* TiAu3 intermetallic [Pm-3m]: DFT-HSE06 DOS within ~0.2 eV of EF 0.500 states/eV per atom, spin polarization near the Fermi level 26.15 %, maximum spin magnetic moment on a single atom 1.651 μB
* ScRhSnAl4 intermetallic [P4/mmm]: DFT-PBEsol DOS within ~0.2 eV of EF 0.340 states/eV per atom, Hill-averaged shear modulus GH 49.50 GPa, Hill Young's modulus EH 128.1 GPa, elastic stiffness coefficient c11 194.2 GPa, elastic stiffness coefficient c12 51.83 GPa, elastic stiffness coefficient c13 62.09 GPa
* W2RuAl3 intermetallic [R-3m]: OFR2 DOS within ~0.2 eV of EF 0.503 states/eV per atom
* Ti2CrAg intermetallic [P4/mmm], on the lattice of Zr2CrAg: DFT-PBEsol DOS within ~0.2 eV of EF 1.015 states/eV per atom, Hill-averaged shear modulus GH 19.00 GPa, Hill Young's modulus EH 49.85 GPa, elastic stiffness coefficient c11 127.1 GPa, elastic stiffness coefficient c12 22.05 GPa, elastic stiffness coefficient c13 26.61 GPa
* YRuZn4 intermetallic [F-43m]: OFR2 DOS within ~0.2 eV of EF 0.587 states/eV per atom
* NiAg2CuIn2 intermetallic [P3m1], -3% biaxial strain in the (0001) plane: DFT-r2SCAN DOS within ~0.2 eV of EF 0.281 states/eV per atom, strain energy Es 19.97 meV atom⁻¹, mean in-plane normal stress in the tension-positive convention -6.659 GPa
* CoFe intermetallic [C2/m], +3% biaxial strain in the (001) plane: DFT-PBEsol DOS within ~0.2 eV of EF 1.862 states/eV per atom, Fermi-surface average of vF 2.113 10⁵ m/s, spin polarization near the Fermi level 28.37 %, maximum spin magnetic moment on a single atom 0.849 μB, strain energy Es 22.94 meV atom⁻¹ [measured: unstrained Fe0.5Co0.5 (alloy): ordered moment = 2.9 μB (for Fe, neutron diffraction)]
* Au3In2 [P-3m1]: DFT-r2SCAN DOS within ~0.2 eV of EF 0.257 states/eV per atom
* palladium cobalt platinum germanide PdCo2PtGe2 [P3m1]: DFT (LDA) DOS within ~0.2 eV of EF 0.719 states/eV per atom
* ZrTiV3Co intermetallic [R3m]: DFT-r2SCAN DOS within ~0.2 eV of EF 0.698 states/eV per atom
* calcium iridium platinum oxide Ca2IrPtO6 [P-3m1]: DFT (LDA) DOS within ~0.2 eV of EF 0.593 states/eV per atom
* In5Sn2 intermetallic [C2/m], +1% uniaxial strain along [100]: DFT-PBEsol (remark: doubtful) DOS within ~0.2 eV of EF 0.450 states/eV per atom
* Mn2Hf3Si4 [C2/m], +0.75% biaxial strain in the (001) plane: DFT-PBEsol DOS within ~0.2 eV of EF 0.557 states/eV per atom, strain energy Es 1.795 meV atom⁻¹, mean in-plane normal stress in the tension-positive convention 2.600 GPa
* PdAuAgSn2 [P3m1]: WC DOS within ~0.2 eV of EF 0.317 states/eV per atom
* Hf3SeTe5 [P3m1]: r2SCAN+D3(BJ) DOS within ~0.2 eV of EF 0.168 states/eV per atom
* Y2Ag2Ga3 [C2/m]: DFT-r2SCAN DOS within ~0.2 eV of EF 0.372 states/eV per atom